Simulation summary

With r2SCAN, we obtain for Zr6Ru5Cu (space group Immm, orthorhombic) a real permittivity ε′ at 633 nm of 2.5 and an imaginary part of the dielectric function at 633 nm of 21.
With r2SCAN, we obtain for YFeRh4Ga2 (space group P4/mmm, tetragonal) a heat of formation of -0.69 eV/atom.
With r2SCAN, we obtain for Ca2ZnGe3 (space group Pmm2, orthorhombic) an ε″ (interband, 0.5 eV) of 25, an ε″ (interband, 0.75 eV) of 25, an ε″ (interband, 1 eV) of 17, an ε″ (interband, 1.25 eV) of 11, an ε″ (interband, 1.5 eV) of 9.9 and an ε″ (interband, 2 eV) of 10.
With r2SCAN, we obtain for CaPrO(BO3) (space group Pnma, orthorhombic) a ΔE(VB1–VB2) of 0.15 eV.